Simulation summary

When a Mg–O defect pair (Mg_Si–O_C) in 4H-SiC (P63mc, no. 186) (4H polytype, charge -1, spin 1/2, on the hexagonal site of C and the quasi-cubic site of Si, about Cs symmetry, nucleus: Si with 4 C at 1.89 to 1.90 Å, 2.7 Å from the atom with the most spin) is calculated with r2SCAN on HSE06 geometries (remark: the isotropic part lacks core polarization), the isotropic ²⁹Si hyperfine coupling a is -35.3 MHz and the axial ²⁹Si hyperfine coupling b (A∥ = a + 2b) is -1.68 MHz.
We ran PBEsol on HSE06 geometries on Ir in an interstitial position in alpha-quartz SiO2 (P3221, no. 154) (charge 0, spin 1/2, about C1 symmetry, nucleus: Si with 4 O at 1.61 to 1.63 Å, 2.67 Å from the atom with the most spin) (remark: the isotropic part lacks core polarization) and found that its isotropic ²⁹Si hyperfine coupling a is -4.51 MHz and its axial ²⁹Si hyperfine coupling b (A∥ = a + 2b) is -0.65 MHz.
When S on Si's site next to interstitial Ni in diamond cubic Si (Fd-3m) (charge +1, spin 1/2, about C1 symmetry, nucleus: Si with 4 Si at 2.34 to 2.35 Å, 5.23 Å from the atom with the most spin) is calculated with PBEsol on HSE06 geometries (remark: the isotropic part lacks core polarization), the isotropic ²⁹Si hyperfine coupling a is -11.8 MHz and the axial ²⁹Si hyperfine coupling b (A∥ = a + 2b) is -0.86 MHz.
When Cd on Si's site in zinc-blende SiGe (F-43m) (an ordered alloy, charge 0, spin 1, about C3v symmetry, nucleus: Si with 4 Ge at 2.38 to 2.41 Å, 2.38 Å from the atom with the most spin, mean of 6 alike) is calculated with DD-PBE0 on HSE06 geometries (remark: the ground state is unsure; probably depends on the cell's size; the isotropic part lacks core polarization), the isotropic ²⁹Si hyperfine coupling a is -0.37 MHz and the axial ²⁹Si hyperfine coupling b (A∥ = a + 2b) is -1.83 MHz.
We ran DD-PBE0 on HSE06 geometries on Zr-site Y in zircon-type ZrSiO4 (charge +1, spin 1, about C1 symmetry, nucleus: Si with 4 O at 1.60 to 1.66 Å, 3.54 Å from the atom with the most spin) (remark: the isotropic part lacks core polarization) and found that its isotropic ²⁹Si hyperfine coupling a is 11.7 MHz and its axial ²⁹Si hyperfine coupling b (A∥ = a + 2b) is -0.52 MHz.
We ran PBEsol on HSE06 geometries on Si-site Os in β-Si3N4 (charge +1, spin 1/2, about Cs symmetry, nucleus: Si with 4 N at 1.71 to 1.73 Å, 3.02 Å from the atom with the most spin, mean of 2 alike) (remark: the isotropic part lacks core polarization) and found that its isotropic ²⁹Si hyperfine coupling a is 2.67 MHz and its axial ²⁹Si hyperfine coupling b (A∥ = a + 2b) is -0.75 MHz.